First-principles data

tetragonal AlFe5Mn2 in No. 139; optB88-vdW; mean density of states in a window of roughly ±0.2 eV centred on EF: 1.162 states/eV per atom; spin polarization near EF: 54.50 %; largest atomic spin magnetic moment: 2.385 μB
orthorhombic Ga2Ti5ZrO2 in No. 38; r2SCAN+D3(BJ)-ATM; mean density of states in a window of roughly ±0.2 eV centred on EF: 0.597 states/eV per atom
cubic PbCoMn2 in No. 216; rSCAN; mean density of states in a window of roughly ±0.2 eV centred on EF: 0.191 states/eV per atom; average band velocity magnitude at EF: 8.339 10⁵ m/s; spin polarization near EF: 84.88 %; largest atomic spin magnetic moment: 3.846 μB
hexagonal GeSe (germanium(II) selenide) in No. 194, -2.4% biaxial strain in the (10-10) plane; DFT (r2SCAN); mean density of states in a window of roughly ±0.2 eV centred on EF: 0.147 states/eV per atom; strain-induced change in total energy: 9.312 meV/atom; avg. in-plane stress (+ = tension): -2.794 GPa; average band velocity magnitude at EF: 4.071 10⁵ m/s
monoclinic Sn2NbS6 in No. 12; DFT-LDA; mean density of states in a window of roughly ±0.2 eV centred on EF: 0.232 states/eV per atom
cubic AlZnNiSc in No. 216; hybrid DFT (HSE06); mean density of states in a window of roughly ±0.2 eV centred on EF: 0.345 states/eV per atom; average band velocity magnitude at EF: 5.783 10⁵ m/s; VRH shear modulus G: 49.09 GPa; aggregate Young's modulus Y (VRH): 128.6 GPa; C11: 153.7 GPa; C12: 92.51 GPa
NbAu3Zn2 in P4/mmm; DFT (PBEsol); mean density of states in a window of roughly ±0.2 eV centred on EF: 0.411 states/eV per atom
orthorhombic Sn4Pt in No. 68; TM; mean density of states in a window of roughly ±0.2 eV centred on EF: 0.316 states/eV per atom
Y4SnTe4 in C2/m; DFT (r2SCAN); mean density of states in a window of roughly ±0.2 eV centred on EF: 0.065 states/eV per atom
tetragonal GaCoRuV in No. 99; DFT (PBEsol); mean density of states in a window of roughly ±0.2 eV centred on EF: 0.882 states/eV per atom; average band velocity magnitude at EF: 1.663 10⁵ m/s; spin polarization near EF: 29.84 %; VRH shear modulus G: 78.56 GPa; aggregate Young's modulus Y (VRH): 207.6 GPa; C11: 285.0 GPa
tetragonal In3MgBa in No. 119, +1.5% uniaxial strain along [100], other dimensions held; BEEF-vdW; mean density of states in a window of roughly ±0.2 eV centred on EF: 0.355 states/eV per atom; strain-induced change in total energy: 1.139 meV/atom; axial stress under uniaxial loading (tensile positive): 0.798 GPa
tetragonal Ti4ZrN5 in No. 139; TM; mean density of states in a window of roughly ±0.2 eV centred on EF: 0.422 states/eV per atom
tetragonal Zr2LaCd3 in No. 123; BEEF-vdW; mean density of states in a window of roughly ±0.2 eV centred on EF: 1.086 states/eV per atom
trigonal Zr3S3Se2Te in No. 156, +1.6% biaxial strain in the (0001) plane, other dimensions held; HSE06+D3(BJ); mean density of states in a window of roughly ±0.2 eV centred on EF: 0.119 states/eV per atom
trigonal GaNaSSe in No. 156; rev-vdW-DF2; mean density of states in a window of roughly ±0.2 eV centred on EF: 1.057 states/eV per atom; average band velocity magnitude at EF: 2.250 10⁵ m/s
NbPt2Se3Te3 in Cm, at 4 GPa; DFT (r2SCAN) (remark: doubtful: the average over energy may be far from the value at the Fermi level itself, and can even change the other way); mean density of states in a window of roughly ±0.2 eV centred on EF: 0.475 states/eV per atom